ordered InP0.2As0.8 (I-4m2), +2.4% (001) biaxial strain by DFT-LDA => energy relative to the unstrained cell 7.390 meV/atom, mean in-plane stress, positive in tension 1.788 GPa
zinc gallium zirconium nitride (ZnGa2ZrN4) (I-4) by SevenNet-0+D3(BJ) (machine-learned potential) => elastic constant C44 85.22 GPa, Poisson's ratio (Hill average) 0.338, longitudinal speed of sound in a polycrystal 6.400 km/s, transverse speed of sound in a polycrystal 3.167 km/s, elastic Debye temperature 453.9 K
tialite (aluminum titanate), uniaxial ε_[001] = +2%, ε_⊥ = 0 by r2SCAN meta-GGA => static dielectric constant 17.7
ordered Zr0.5Ti0.5Te2 (P2/m), +5.4% [010]/[100] shear strain by HSE06+D3(BJ) => lowest optical phonon at the zone centre (negative if imaginary) 78.75 cm⁻¹
francium zinc hydride (Fr2ZnH4) (I4/mmm) by SOGGA => elastic constant C33 26.94 GPa, elastic constant C44 10.25 GPa, Poisson's ratio (Hill average) 0.168, longitudinal speed of sound in a polycrystal 2.326 km/s, transverse speed of sound in a polycrystal 1.470 km/s, elastic Debye temperature 184.3 K
zinc-blende MgSe (F-43m), -1.5% biaxial strain in the (110) plane by PBE0 => computed band gap 4.28 eV; vs measured: unstrained MgSe (zinc blende, F-43m): band gap = 4.05 eV (300 K)
wurtzite cadmium telluride, +4.5% [11-20]/[1-100] shear strain by HSE06 hybrid DFT => mean distance to the nearest neighbour 2.832 Å, shortest distance from Cd to its first shell of neighbours 2.832 Å, longest distance from Cd to its first shell of neighbours 2.853 Å
Si3C (P-4m2), +1.6% (001) biaxial strain by DFT (PBEsol) => energy relative to the unstrained cell 4.667 meV/atom, mean in-plane stress, positive in tension 3.330 GPa